Task: estimate the r2SCAN result for a (100)-oriented AgV₂O₆ surface in P-1, no. 2 (6.9 Å thick film) (remark: doubtful).
Answer: net magnetic moment 0.11 μB/atom

Q: What does PBEsol give for a (100) film of AuMoV₂ (thickness t ≈ 9 Å (ordered-cell indices), Pt substitution at the outermost Au sites)?
A: The net magnetic moment is 0.25 μB/atom.